First-principles data

Zn$_{2}$Ba$_{3}$As$_{4}$ (space group C2/m, monoclinic) by G₀W₀@r²SCAN => G0W0 band narrowing at the Fermi level (r2SCAN starting point) -12 %, r2SCAN+G0W0 occupied QP bandwidth 5.34 eV, G0W0 quasiparticle weight at the Fermi level (r2SCAN starting point) 0.681
NaO (space group Pm-3m, cubic) by G₀W₀@r²SCAN => G0W0 band narrowing at the Fermi level (r2SCAN starting point) 12 %, r2SCAN+G0W0 occupied QP bandwidth 3.60 eV, G0W0 quasiparticle weight at the Fermi level (r2SCAN starting point) 0.477
Sn$_{5}$SbTe$_{4}$ (space group R-3m, rhombohedral) by G₀W₀@r²SCAN => G0W0 band narrowing at the Fermi level (r2SCAN starting point) -1 %, r2SCAN+G0W0 occupied QP bandwidth 8.14 eV, G0W0 quasiparticle weight at the Fermi level (r2SCAN starting point) 0.736
Nb$_{4}$Sr$_{3}$KO$_{12}$ (space group Im-3m, cubic) by G₀W₀@r²SCAN => G0W0 band narrowing at the Fermi level (r2SCAN starting point) 7 %, r2SCAN+G0W0 occupied QP bandwidth 0.90 eV, G0W0 quasiparticle weight at the Fermi level (r2SCAN starting point) 0.627
SbTeSe$_{4}$ (space group P2/m, monoclinic) by G₀W₀@r²SCAN => G0W0 band narrowing at the Fermi level (r2SCAN starting point) -3 %, r2SCAN+G0W0 occupied QP bandwidth 6.24 eV, G0W0 quasiparticle weight at the Fermi level (r2SCAN starting point) 0.671
NbZrC$_{2}$ (space group R-3m, rhombohedral) by G₀W₀@r²SCAN => G0W0 band narrowing at the Fermi level (r2SCAN starting point) -1 %, r2SCAN+G0W0 occupied QP bandwidth 6.75 eV, G0W0 quasiparticle weight at the Fermi level (r2SCAN starting point) 0.743
Nb$_{2}$SrKO$_{6}$ (space group P4/mmm, tetragonal) by G₀W₀@r²SCAN => G0W0 band narrowing at the Fermi level (r2SCAN starting point) 8 %, r2SCAN+G0W0 occupied QP bandwidth 0.69 eV, G0W0 quasiparticle weight at the Fermi level (r2SCAN starting point) 0.631
2H-NbSe$_{2}$ by G₀W₀@r²SCAN => G0W0 band narrowing at the Fermi level (r2SCAN starting point) 2 %, r2SCAN+G0W0 occupied QP bandwidth 5.83 eV, G0W0 quasiparticle weight at the Fermi level (r2SCAN starting point) 0.65
Sr2NbO4 (space group I4/mmm) by G₀W₀@r²SCAN => G0W0 band narrowing at the Fermi level (r2SCAN starting point) 7 %, r2SCAN+G0W0 occupied QP bandwidth 1.44 eV, G0W0 quasiparticle weight at the Fermi level (r2SCAN starting point) 0.579
Ta$_{15}$Ca$_{2}$O$_{32}$ (space group R-3, rhombohedral) by G₀W₀@r²SCAN => G0W0 band narrowing at the Fermi level (r2SCAN starting point) -20 %, r2SCAN+G0W0 occupied QP bandwidth 0.10 eV, G0W0 quasiparticle weight at the Fermi level (r2SCAN starting point) 0.66
Sn$_{2}$InS$_{4}$ (space group Cmmm, orthorhombic) by G₀W₀@r²SCAN => G0W0 band narrowing at the Fermi level (r2SCAN starting point) -6 %, r2SCAN+G0W0 occupied QP bandwidth 8.97 eV, G0W0 quasiparticle weight at the Fermi level (r2SCAN starting point) 0.71
Nb$_{2}$KS$_{4}$ (space group Imm2, orthorhombic) by G₀W₀@r²SCAN => G0W0 band narrowing at the Fermi level (r2SCAN starting point) -2 %, r2SCAN+G0W0 occupied QP bandwidth 0.57 eV, G0W0 quasiparticle weight at the Fermi level (r2SCAN starting point) 0.595
BiHgLi$_{2}$ (space group Fm-3m, cubic) by G₀W₀@r²SCAN => G0W0 band narrowing at the Fermi level (r2SCAN starting point) 0.00 %, r2SCAN+G0W0 occupied QP bandwidth 6.22 eV, G0W0 quasiparticle weight at the Fermi level (r2SCAN starting point) 0.742
Pb$_{3}$TlSe$_{4}$ (space group Pm-3m, cubic) by G₀W₀@r²SCAN => G0W0 band narrowing at the Fermi level (r2SCAN starting point) -7 %, r2SCAN+G0W0 occupied QP bandwidth 8.93 eV, G0W0 quasiparticle weight at the Fermi level (r2SCAN starting point) 0.711
BaNb7O9 (space group P4/mmm) by G₀W₀@r²SCAN => G0W0 band narrowing at the Fermi level (r2SCAN starting point) -2 %, r2SCAN+G0W0 occupied QP bandwidth 9.17 eV, G0W0 quasiparticle weight at the Fermi level (r2SCAN starting point) 0.681
Sr3Ge4O12 (space group Im-3m) by G₀W₀@r²SCAN => G0W0 band narrowing at the Fermi level (r2SCAN starting point) 9 %, r2SCAN+G0W0 occupied QP bandwidth 12.18 eV, G0W0 quasiparticle weight at the Fermi level (r2SCAN starting point) 0.48